First-principles data

r²SCAN gives an O atom (bonded to 1 In and 3 Zn; 3.50 Å from the defect) at an O vacancy (charge 0; the missing O was bonded to 4 Zn; nearest metals Zn at 1.6 Å, Zn at 1.7 Å, Zn at 1.8 Å, Zn at 2.4 Å and Zn at 3.4 Å) in amorphous In-Zn-O with In:Zn = 1:2 (remark: not checked against measurements; a learned potential made the glass; with the core hole its sign may differ) a ΔE_B(O 1s, initial state) with respect to the pristine-film O average of -0.17 eV and an O 1s binding energy shift in the initial-state approximation, relative to the same atom without the defect of -0.05 eV.
r²SCAN gives an O atom (bonded to 2 Ga and 1 Zn; 3.36 Å from the defect) at interstitial H (charge -1; as a hydroxyl; nearest metals Ga at 2.4 Å, Ga at 2.6 Å, Zn at 2.7 Å, Ga at 2.8 Å and Ga at 2.8 Å) in amorphous Ga-Zn-O with Ga:Zn = 1:1 (remark: not checked against measurements; a learned potential made the glass; metals trap two of the electrons; without the cell's charged background, about 0.2 eV higher per unit of positive charge; with the core hole its sign may differ) a ΔE_B(O 1s, initial state) with respect to the pristine-film O average of -0.62 eV and an O 1s binding energy shift in the initial-state approximation, relative to the same atom without the defect of 0.22 eV.
r²SCAN gives an O atom (bonded to 4 Zn; 2.74 Å from the defect) at two interstitial H from a split H2 (charge 0; as one H on metal and a hydroxyl; the metals nearest to either H are Zn at 1.7 Å, Zn at 1.7 Å, Zn at 2.3 Å, Zn at 2.4 Å and Zn at 2.6 Å) in amorphous In-Zn-O with In:Zn = 1:5 (remark: not checked against measurements; a learned potential made the glass; with the core hole its sign may differ) a ΔE_B(O 1s, initial state) with respect to the pristine-film O average of -0.03 eV and an O 1s binding energy shift in the initial-state approximation, relative to the same atom without the defect of 0.00 eV.
r²SCAN gives an O atom (bonded to 3 In and 1 Zn; 3.46 Å from the defect) at an O vacancy holding two H (charge +2; as one H on metal and a hydroxyl; the missing O was bonded to 4 In; nearest metals In at 2.1 Å, In at 2.3 Å, In at 2.3 Å, In at 2.7 Å and Zn at 3.7 Å) in amorphous In-Zn-O with In:Zn = 2:1 (remark: not checked against measurements; a learned potential made the glass; without the cell's charged background, about 0.2 eV higher per unit of positive charge; with the core hole its sign may differ) a ΔE_B(O 1s, initial state) with respect to the pristine-film O average of -0.18 eV and an O 1s binding energy shift in the initial-state approximation, relative to the same atom without the defect of -0.01 eV.